With r2SCAN+rVV10, we obtain for Li substituting for Ga in V6IrGa (Pm-3) (1 in 4) a mean density of states in a window of roughly ±0.4 eV centred on EF of 0.865 states/eV per atom.